Calculated properties

Formula & System & Method & Remark & Mole fraction (at the temperature where the vapor pressure is 1 Torr) \\
\hline
gaseous Al2(C4H11OSi)2(CH2SiMe3)4 in the saturated vapor over solid Al2(C4H11OSi)2(CH2SiMe3)4 (C4H11OSi has SMILES C[Si](C)(C)C[O-], CH2SiMe3 has SMILES C[Si](C)(C)[CH2-]) & molecular crystal, space group P1̄, Z = 2 in the primitive cell, hypothetical structure based on the Ga analogue & rev-vdW-DF2 & this method missed its lab check on differences between like compounds; melting and decomposition are ignored; this method overstates metal-organics' vapor pressures, on average over tenfold; this functional's sublimation energies depend on the pseudopotentials & 1 \\